Simulation summary

| Crystal | Space group | Theory | Theoretical onset above band gap [eV] | Onset of direct absorption at 10 per μm [eV] | Direct absorption at 589 nm [per μm] | Efficiency of an ideal solar cell 0.5 μm thick by direct absorption [%] |
|---|---|---|---|---|---|---|
| Zn2CoTeO6 | C2/c | r²SCAN+U shifted to the HSE06 gap | 1.06 | 4.14 | 0.00 | 3.3 |
| CaCuScTe2S | Cmcm | r²SCAN shifted to the HSE06 gap | 0.50 | 2.42 | 7.2 | 18.6 |
| Cs2GeTeS2 | C2/m | r²SCAN+rVV10 shifted to the HSE06 gap | 0.34 | 3.54 | 0.00 | 6.1 |
| Sr2Bi2Te5 | P-3m1 | r²SCAN+rVV10 shifted to the HSE06 gap | 0.37 | 1.86 | 24 | 24.4 |
| PdCl3 | C2/c | r²SCAN shifted to the HSE06 gap | 0.17 | 1.61 | 67 | 27.6 |
| Ca2MnSe3 | Cmcm | r²SCAN+rVV10 shifted to the HSE06 gap | 0.51 | 3.32 | 0.00 | 2.7 |
| Cs3LiCr2Br9 | P-3m1 | r²SCAN+U+rVV10 shifted to the HSE06 gap | 0.10 | 0.60 | 9.8 | 8.7 |
| ThH2S | Pmmn | r²SCAN shifted to the HSE06 gap | 0.45 | 3.57 | 0.00 | 5.0 |
| Sr5Ca3Si4 | Pm | r²SCAN shifted to the HSE06 gap | 0.02 | 1.68 | 53 | 25.9 |
| BiNiTaO6 | P4_2nm | r²SCAN+U shifted to the HSE06 gap | 0.15 | 3.16 | 0.00 | 7.7 |
| Sc2Br2Cl | C2/m | r²SCAN+rVV10 shifted to the HSE06 gap | 0.06 | 1.52 | 26 | 30.7 |
| CsNaLiP | R3m | r²SCAN+rVV10 shifted to the HSE06 gap | 0.08 | 2.15 | 7.9 | 21.6 |
| Pd4Te3Br4 | P-1 | r²SCAN+rVV10 shifted to the HSE06 gap | 0.20 | 1.83 | 21 | 26.6 |
| Ba3CuSb2O9 | Cmc2_1 | r²SCAN shifted to the HSE06 gap | 0.24 | 3.27 | 0.00 | 13.7 |
| Cu2SiSeS2 | Imm2 | r²SCAN shifted to the HSE06 gap | 0.14 | 3.35 | 5.5 | 28.2 |
| NiSeO2 | C2 | r²SCAN+U+rVV10 shifted to the HSE06 gap | 0.41 | 2.58 | 0.00 | 10.9 |
| ZrTe5 | Cm | r²SCAN shifted to the HSE06 gap with spin–orbit coupling | 0.28 | 0.91 | 60 | 6.5 |
| Cd2PtBr8 | C2/m | r²SCAN+rVV10 shifted to the HSE06 gap | 0.10 | 2.54 | 0.00 | 12.2 |
| Ba6Bi3Sb | P2_1/c | r²SCAN shifted to the HSE06 gap with spin–orbit coupling | 0.25 | 1.51 | 30 | 22.5 |
| Rb2CmF6 | P-62m | r²SCAN shifted to the HSE06 gap | 0.05 | 1.99 | 18 | 22.3 |
| Fr2YbCl4 | I4/mmm | r²SCAN+rVV10 shifted to the HSE06 gap | 0.87 | 4.05 | 0.00 | 5.5 |
| Ac2GeBr2 | R-3m | r²SCAN+rVV10 shifted to the HSE06 gap | 0.03 | 1.01 | 16 | 29.9 |
| Na4MnGe2Se6 | C2 | r²SCAN shifted to the HSE06 gap | 0.16 | 3.14 | 0.00 | 6.5 |
| Rb2K2HgP2 | R-3m | r²SCAN+rVV10 shifted to the HSE06 gap | 0.70 | 2.51 | 0.63 | 14.1 |
| K2NbI2Br4 | C2/m | r²SCAN+rVV10 shifted to the HSE06 gap | 0.12 | 2.70 | 0.27 | 13.5 |
| PtBr | R-3m | r²SCAN+rVV10 shifted to the HSE06 gap | 0.31 | 1.71 | 49 | 23.6 |
| Cs2PdPt3O6 | R-3m | r²SCAN shifted to the HSE06 gap with spin–orbit coupling | 0.47 | 1.44 | 4.7 | 18.6 |
| Pu2OSeBr2 | Pmc2_1 | r²SCAN+rVV10 shifted to the HSE06 gap | 0.03 | 2.10 | 10 | 23.6 |
| YbYS3 | Cmcm | r²SCAN shifted to the HSE06 gap | 0.09 | 1.83 | 59 | 26.9 |
| Mg2V3O8 | P6_3mc | r²SCAN+U shifted to the HSE06 gap | 0.00 | 2.55 | 0.00 | 12.9 |
| Zn2TaMoO6 | P21/m | r²SCAN+U shifted to the HSE06 gap | 0.29 | 3.07 | 0.00 | 6.1 |
| 2H-LiTaS2 | P6_3/mmc | r²SCAN shifted to the HSE06 gap | 1.01 | 2.24 | 0.00 | 8.6 |